Calculated properties

According to DFT-PBEsol, neutral V_{N} in Hf8C5N3 [R-3m] (32-atom cell, from the pure elements) has a formation energy E_f of 3.60 eV.
At the DFT-PBEsol level, neutral Li_{i} in WO3 [P-421m] (32-atom cell, W-rich) shows a formation energy E_f of -2.47 eV.
According to DFT-HSE06, neutral V_{Y} (site 2 of 3) in Y5SiSe5 [P-1] (33-atom cell, from the pure elements) (remark: doubtful: it includes the strain energy of another functional's geometry) has a formation energy E_f of 3.52 eV.
According to r2SCAN+D3(BJ), a neutral O interstitial in VAu [P4/nmm] (32-atom cell, from the pure elements) (remark: doubtful: it includes the strain energy of another functional's geometry) has a formation energy E_f of 1.41 eV.
At the DFT-PBEsol level, neutral Hf_{Si} in HfSnSi2O8 [Cmmm] (24-atom cell, from the pure elements) shows a formation energy E_f of -1.99 eV.
According to DFT-PBEsol, a neutral N vacancy (site 1 of 2) in Zr4AlN3 [P63/mmc] (48-atom cell, from the pure elements) has a formation energy E_f of 3.59 eV.
According to WC, neutral B_{i} in TiAg2Cu3Al4 [Cm] (30-atom cell, from the pure elements) (remark: doubtful: it includes the strain energy of another functional's geometry) has a formation energy E_f of 1.01 eV.
According to DFT-PBEsol, neutral Ar_{i} in LaAuOS [Cmme] (32-atom cell, from the pure elements) has a formation energy E_f of 4.26 eV.